r²SCAN+D3(BJ)-ATM run on Bi1 La2 O2 P1 Pd2 (space group P4mm) finished: density of states within about 0.2 eV of the Fermi energy = 0.463 states/eV per atom